Computed values

Crystal & Case & Method & Remark & ΔE_removal at the most favorable site found, with any ligands drawn from the surface [eV] \\
\hline
initially clean TiN(100) after adsorption of 1.4 S atoms per nm² & removal of one surface atom as TiS(g), lateral cell area of 0.71 nm² & rev-vdW-DF2//r2SCAN+rVV10 & not checked against measurements; a rebuilt layer, which a real surface needn't reach; an upper bound & 7.52 \\
H-adsorbed Ag(111) (θ = 27.8 H/nm², initially adsorbate-free surface) & removal of one surface atom as AgH(g), lateral cell area of 0.86 nm² & rev-vdW-DF2//r2SCAN+rVV10 & not checked against measurements; a rebuilt layer, which a real surface needn't reach; an upper bound & 2.74 \\
Ge(110) with a full H monolayer, one per outermost Ge, plus 0.7 adsorbed O per nm² & removal of one surface atom as GeO(g), lateral cell area of 1.36 nm² & HSE06//r2SCAN+rVV10 & not checked against measurements; an upper bound & 3.30 \\
initially bare 4H-SiC(11-20), after adsorbing 3.7 Br per nm² & removal of one surface atom as SiBr(g), 1.07 nm² cell & RPBE//r2SCAN+rVV10 & not checked against measurements; an upper bound & 3.68 \\
initially bare Rh(100), after adsorbing 3.5 I per nm² & removal of one surface atom as RhI3(g), 1.15 nm² cell & r2SCAN+rVV10 & not checked against measurements; an upper bound; its electronic state is in doubt; r2SCAN+rVV10's magnetism here may be an artefact & 10.63 \\
(010)-oriented α-MoO3 with 10.8 HCl/nm² adsorbed on a previously adsorbate-free surface & removal of one surface atom as H2O(g), lateral cell area of 1.29 nm² & r2SCAN+rVV10 & not checked against measurements; a rebuilt layer, which a real surface needn't reach; an upper bound; the slab may be too thin & 0.68 \\
Br-adsorbed Mo(100) (θ = 2.5 Br/nm², initially adsorbate-free surface) & removal of one surface atom as Mo(g), lateral cell area of 0.79 nm² & rev-vdW-DF2//r2SCAN+rVV10 & not checked against measurements; an upper bound; r2SCAN+rVV10's magnetism here may be an artefact & 7.25 \\
initially clean Si(111)-(2×2) adatom–rest-atom surface after adsorption of 3.9 F atoms per nm² & removal of one surface atom as SiF2(g), lateral cell area of 1.53 nm² & RPBE//r2SCAN+rVV10 & not checked against measurements; an upper bound & 3.12 \\
initially bare W(110), after adsorbing 10.6 N per nm² & removal of one surface atom as W(g), 0.85 nm² cell & rev-vdW-DF2//r2SCAN+rVV10 & not checked against measurements; a rebuilt layer, which a real surface needn't reach; an upper bound & 9.49 \\
clean (110) surface of GaAs following HCl adsorption to a coverage of 6.7 molecules/nm² & removal of one surface atom as GaCl(g), lateral cell area of 1.35 nm² & RPBE//r2SCAN+rVV10 & not checked against measurements; a rebuilt layer, which a real surface needn't reach; an upper bound & 0.98 \\
Br-adsorbed Ru(10-10) (θ = 6.5 Br/nm², initially adsorbate-free surface) & removal of one surface atom as RuBr4(g), lateral cell area of 0.92 nm² & rev-vdW-DF2//r2SCAN+rVV10 & not checked against measurements; an upper bound; its electronic state is in doubt; r2SCAN+rVV10's magnetism here may be an artefact & 9.25 \\
restructured C54 TiSi2(001) with 3.8 N nm⁻² adsorbed on the initially bare surface & removal of one surface atom as Ti(g), lateral cell area of 1.57 nm² & RPBE//r2SCAN+rVV10 & not checked against measurements; a rebuilt layer, which a real surface needn't reach; an upper bound & 7.23 \\
GaN(0001) with 3.8 × 10¹⁴ HCl/cm² adsorbed on an initial termination of 75% Ga–NH2 and 25% Ga–NH3 & removal of one surface atom as NH3(g), lateral cell area of 1.05 nm² & RPBE//r2SCAN+rVV10 & not checked against measurements; a rebuilt layer, which a real surface needn't reach; an upper bound; the polar slab has an unscreened field & 0.34 \\
initially bare rutile GeO2(110), after adsorbing 3.7 HF per nm² & removal of one surface atom as H2O(g), 1.07 nm² cell & HSE06//r2SCAN+rVV10 & not checked against measurements; an upper bound; sensitive to the slab's thickness & 2.94 \\
formerly bare NbN(100) after exchanging 10.3 N per nm² for F at 3 F per N & removal of one surface atom as NbF5(g), lateral cell area of 0.78 nm² & r2SCAN+rVV10 & not checked against measurements; a rebuilt layer, which a real surface needn't reach; an upper bound; the slab may be too thin & 5.38 \\
diamond(111), with one H on each top C atom, after adsorbing 2.3 O per nm² & removal of one surface atom as CO(g), lateral cell area of 0.88 nm² & HSE06//r2SCAN+rVV10 & not checked against measurements; an upper bound & 5.01 \\